Calculated properties

Task: estimate the transition-state theory on RPBE//r²SCAN+rVV10 result for the reaction SiH2Cl* + H* → SiH2* + HCl(g) (elimination from an adsorbed fragment; the group's Cl leaves with the other site's H, and its Si atom bonds to that site) at two bonded surface atoms (Si-SiH2Cl and Si-H) on otherwise H-terminated Si(110) (1.25 nm² cell) (remark: not checked against measurements; a lower path may exist).
Answer: log10 of the rate coefficient for crossing the barrier, in s⁻¹, at 400 °C -6.1, log10 of the rate coefficient for crossing the barrier, in s⁻¹, at 600 °C -1.6, log10 of the rate coefficient for crossing the barrier, in s⁻¹, at 800 °C 1.2 and log10 of the rate coefficient for crossing the barrier, in s⁻¹, at 1000 °C 3.1